Simulation summary

## Ca2InRhO6 (P21/c), (10-1) surface, ending in O over O, O and Ca2InRh
r²SCAN results
moment within spheres of topmost atoms (Rh): 0.79 μB

## Fe3Ga4 (C2/m), (11-1) surface, ending in half a plane of Fe over FeGa
r²SCAN results
moment within spheres of topmost atoms (Fe): 2.73 μB

## MnInO3(10-10) slab (P63/mmc), top layer MnO2, then In2O2
r2SCAN+U results
moment within spheres of topmost atoms (Mn): 3.21 μB

## TiCrC2(0001) slab (P63/mmc), top layer a half-occupied layer of Ti, then C
r²SCAN results
moment within spheres of topmost atoms (Cr): 0.46 μB

## MgV2O5(001) slab (Cmcm), top layer O, then V
r2SCAN+U results
moment within spheres of topmost atoms (V): 0.65 μB

## Co2HfAl(100) slab (Fm-3m), top layer a half-occupied layer of Co, then HfAl
r²SCAN results
moment within spheres of topmost atoms (Co): 1.39 μB

## Ag2NiCr3Se8(10-11) slab (R-3m), top layer a half-occupied layer of Cr, then Ag
r²SCAN results
moment within spheres of topmost atoms (Cr): 3.06 μB

## Ba2Gd(BO3)2Cl(101) slab (P21/m), top layer Cl, then 2 O
r²SCAN results
moment within spheres of topmost atoms (Gd): 6.81 μB

## gamma′-Fe3NiN(110) slab, top layer a half-occupied layer of Fe, then FeNiN
r²SCAN results
moment within spheres of topmost atoms (Fe): 2.87 μB
moment within spheres of topmost atoms (Ni): 0.93 μB

## Sr2MnGe2O7 (P-421m), (101) surface, ending in O (out of GeO2) over Sr, O, GeO (out of GeO2) and O
r2SCAN+U results
moment within spheres of topmost atoms (Mn): 3.93 μB

## UFeSi(101) slab (Pnma), top layer U, then USi
r²SCAN results
moment within spheres of topmost atoms (U): 2.42 μB
moment within spheres of topmost atoms (Fe): 1.05 μB

## Cr4GeTe8(100) slab (F-43m), top layer 2 Te, then Cr2Te2
r2SCAN+rVV10 results
moment within spheres of topmost atoms (Cr): 3.15 μB

## Laves phase U2Fe3Ge(10-11) slab, top layer a half-occupied layer of Ge, then UFe
r²SCAN results
moment within spheres of topmost atoms (U): 2.68 μB

## C20H28N8Na2NiO6(101) slab (P-1), top layer 2 H, then C2NH2 (out of C4ONH5), NH2, C, H, C, NH2, C2OH3 (out of C4ONH5), C2N, C2OH and O
r2SCAN+rVV10 results
moment within spheres of topmost atoms (Ni): 1.60 μB

## Mn4GaAl (P-1), (010) surface, ending in half a plane of Al over Mn
r²SCAN results
moment within spheres of topmost atoms (Mn): 4.10 μB

## CeGa2(10-11) slab (P6/mmm), top layer Ga, then Ce
r²SCAN results
moment within spheres of topmost atoms (Ce): 1.00 μB

## Ni4Ir3(101) slab (I4/mmm), top layer Ni, then Ir, Ni, Ir, Ni and Ir
r²SCAN results
moment within spheres of topmost atoms (Ni): 0.94 μB
moment within spheres of topmost atoms (Ir): 0.53 μB

## LaFeAsO (P4/nmm), (113) surface, ending in half a plane of Fe2As2 over La, 2 O, La, Fe2As2 and La
r²SCAN results
moment within spheres of topmost atoms (Fe): 2.94 μB

## Ti2Cu3(101) slab (I4/mmm), top layer a half-occupied layer of Cu, then Cu and Ti
r²SCAN results
moment within spheres of topmost atoms (Ti): 1.06 μB

## Fe5Ga3(110) slab (Cmmm), top layer a half-occupied layer of FeGa, then FeGa and 2 Fe
r²SCAN results
moment within spheres of topmost atoms (Fe): 2.88 μB

## CaMn2O4 (Pbcm), (010) surface, ending in half a plane of O over O
r2SCAN+U results
moment within spheres of topmost atoms (Mn): 3.06 μB

## BaCrP2O7(010) slab (P-1), top layer 2 O, then Cr
r2SCAN+U results
moment within spheres of topmost atoms (Cr): 3.10 μB

## Co2Ir3(0001) slab (R-3m), top layer Ir, then Co, Ir and Co
r²SCAN results
moment within spheres of topmost atoms (Co): 2.14 μB

## Th2S3-type Ti2O3(001) slab, top layer TiO, then O
r2SCAN+U results
moment within spheres of topmost atoms (Ti): 0.51 μB

## TaWO4 (Cmmm), (010) surface, ending in O over TaWO2
r2SCAN+U results
moment within spheres of topmost atoms (W): 1.36 μB

## EuAuIn4(010) slab (Cmcm), top layer a half-occupied layer of In, then In
r²SCAN results
moment within spheres of topmost atoms (Eu): 6.95 μB

## jimboite (Mn3(BO3)2), (001) face, top layer Mn, then 2 O
r2SCAN+U results
moment within spheres of topmost atoms (Mn): 4.00 μB

## L12 FePt3(110) slab (Pm-3m), top layer a half-occupied layer of FePt, then 2 Pt
r²SCAN results
moment within spheres of topmost atoms (Fe): 3.59 μB

## Ta5Se8(20-1) slab (C2/m), top layer a half-occupied layer of Ta, then Se
r²SCAN results
moment within spheres of topmost atoms (Ta): 0.01 μB

## B2 TaRu(110) slab (Pm-3m), top layer TaRu, then TaRu
r²SCAN results
moment within spheres of topmost atoms (Ru): 0.00 μB

## BiCoO(AsO4) (P-1), (100) face, top layer BiO, then O
r2SCAN+U results
moment within spheres of topmost atoms (Co): 2.55 μB

## SrRuF6(1-10) slab (P-1), top layer F, then F and F
r²SCAN results
moment within spheres of topmost atoms (Ru): 1.16 μB